Compound, System, Functional, Remark, Net Ir growth per cycle (100 °C) [atoms/nm²], Net Ir growth per cycle (200 °C) [atoms/nm²], Net Ir growth per cycle (300 °C) [atoms/nm²], Net Ir growth per cycle (400 °C) [atoms/nm²]
Ir(C2H4)2Cp/O2/H2 thermal ALD process for Ir on Ir(100), "doses: 10 Pa for 2 s then 100 Pa for 10 s then 100 Pa for 10 s, with 5 s purges", a mean-field microkinetic model on RPBE//rev-vdW-DF2 (worse than guessing on published processes), "this model missed its lab check; the model has no sink for the precursor's carbon, so any that stays limits growth; etching; that may be false, as this functional puts deposition too far uphill; etching may be this functional's error", -20000, -1.2e+07, -8.8e+06, -6.5e+06